SrCuBiSe3 [P21/m], (010) surface, 8.2 Å film
functional: HSE06
electron affinity χ: 3.16 eV

Y₆Ge₂SbSe₃ [#2], neutral V_{Ge}, 36-atom cell
functional: HSE06
density of electronic states g(E) within roughly 0.4 eV on either side of the Fermi level: 0.257 states/eV per atom

Zn₂Rh₂Mg (100) surface [#127], 10.3 Å film
functional: HSE06
density of electronic states g(E) within roughly 0.2 eV on either side of the Fermi level: 0.271 states/eV per atom

Sn₂Mo₃V₃ [#155], neutral v_{V}, 32-atom cell, from the pure elements
functional: PET-OMat-S (machine-learned potential)
formation enthalpy: 2.10 eV

GaB₃N₃P [#156]
functional: HSE06
effective mass of electrons: 0.46 m0

hexagonal dichromium nitride (101̄0) surface, 16.3 Å film
functional: HSE12s
remark: doubtful: it includes the strain energy of another functional's geometry
γ_surf: 2.50 J/m^2

Ag₃Au₁₂Ti [#123], neutral Ti_{Ag} (site 1 of 2), 32-atom cell
functional: PBEsol
density of electronic states g(E) within roughly 0.4 eV on either side of the Fermi level: 0.658 states/eV per atom
spin polarization around the Fermi energy: 19.86 %
total spin magnetic moment of the cell: 2.84 μB
max. atomic spin moment ms: 0.748 μB

Al₃FeZr₃Si₂ (101̄0) surface [#189], 11.4 Å film
functional: r2SCAN
density of electronic states g(E) within roughly 0.2 eV on either side of the Fermi level: 0.371 states/eV per atom

Au4Si, (110) film, about 8 Å thick, with Ag for the outermost Au
functional: optB88-vdW
electron affinity χ: 4.21 eV

PdTl₂ClBr₃ [#38], neutral V_{Br} (site 2 of 2), 28-atom cell
functional: SCAN
total spin magnetic moment of the cell: 1 μB
max. atomic spin moment ms: 0.686 μB

Zn₃CuPt (001) surface [#15], 6.5 Å film
functional: HSE06
remark: doubtful: it includes the strain energy of another functional's geometry
γ_surf: 1.04 J/m^2

Sr3MgIn [Cmcm]
functional: HSE06
density of electronic states g(E) within roughly 0.2 eV on either side of the Fermi level: 0.555 states/eV per atom

Ni₃PtCr [#12]
functional: r2SCAN
lattice parameter a: 12.95 angstrom
lattice constant b: 3.616 angstrom
c-axis length: 5.051 angstrom
calculated density: 12.12 g/cc
mean NN distance: 2.419 angstrom
conventional unit cell angle β: 101.4 °

NiAl₂O₄ (nickel aluminate) [#141], Hf_{Ni}, 1 in 4
functional: r2SCAN
spin polarization around the Fermi energy: -99.90 %
total spin magnetic moment of the cell: 4 μB

MgRb₂HF₃ (100) surface [#71], 10.1 Å film
functional: LDA
remark: doubtful: it includes the strain energy of another functional's geometry
γ_surf: 0.47 J/m^2

6H-Ta₂Ba₄O₉ [#176]
functional: GW (G0W0 from r²SCAN)
calculated largest gap near EF: 5.654 eV
calculated HOMO-LUMO gap: 5.654 eV

InYSe₃ [#160], S_{Se} (next to 1 In), 1 in 21
functional: HSE06+D3(BJ)
remark: doubtful: it includes the strain energy of another functional's geometry
energy of substitution: -0.43 eV

YI₃ (yttrium iodide), Hf_{Y} in a sheet, 1 in 8
functional: r2SCAN
E_vac − E_VBM: 4.22 eV

Ag₂Au₅ [#2]
functional: r2SCAN
density of electronic states g(E) within roughly 0.4 eV on either side of the Fermi level: 0.259 states/eV per atom

Sr2CuO2ClI [I4mm], neutral Cu-on-Sr antisite (site 2 of 2), 35-atom cell
functional: PBEsol
density of electronic states g(E) within roughly 0.4 eV on either side of the Fermi level: 0.197 states/eV per atom

half-Heusler CoVGe, neutral Ge_{V}, 24-atom cell
functional: PBEsol+DMFT
largest long-lived d-shell local moment in the paramagnetic state: 0.176 μB
maximum short-time (τ = 0) d-shell moment: 1.866 μB

Al₂Ga₂La [#139], Ba_{La}, 1 in 9
functional: r²SCAN+SOC
energy of substitution: 0.83 eV

AcNaPo₂ [#166]
functional: HSE06
calculated band-gap energy: 2.04 eV

Pd₂PtMn [#123]
functional: r²SCAN+rVV10
density of electronic states g(E) within roughly 0.4 eV on either side of the Fermi level: 0.759 states/eV per atom
spin polarization around the Fermi energy: -9.68 %
max. atomic spin moment ms: 4.214 μB

Pd2Ge [I4/mmm], neutral Pd vacancy, 24-atom cell
functional: HSEsol
density of electronic states g(E) within roughly 0.4 eV on either side of the Fermi level: 0.302 states/eV per atom

BiBaK, thin (112̄0)-oriented layer, about 12 Å thick, with Rb for the outermost K
functional: HSE06
calculated band-gap energy: 0.18 eV

Sn₃HfS₄Se₄ [#8], nanosheet, 2 layers
functional: r²SCAN+D3(BJ)
electron affinity χ: 5.76 eV

Co₄IrTa [#216], neutral V_{Co}, 24-atom cell
functional: r2SCAN
average outward relaxation of the first-neighbor shell around the defect: -0.104 angstrom
maximum change in position of a host atom: 0.114 angstrom

BaIn4Ge2 [P42/mnm], (001) surface, 11.2 Å film
functional: r2SCAN
vacuum work function: 3.80 eV

Ga₂Ni₅Sb [#139]
functional: SevenNet-0 (machine-learned potential)
remark: without LO-TO splitting
highest Γ-point phonon frequency: 249 cm⁻¹

Zn₂Cd₃S₅ (100) surface [#5], 13.4 Å film
functional: HSE06
calculated minimum vertical band gap: 2.129 eV

Sr2TiOsO6 [Fm-3m], neutral Sr vacancy, 40-atom cell, from the pure elements
functional: r2SCAN
remark: doubtful
formation enthalpy: 5.49 eV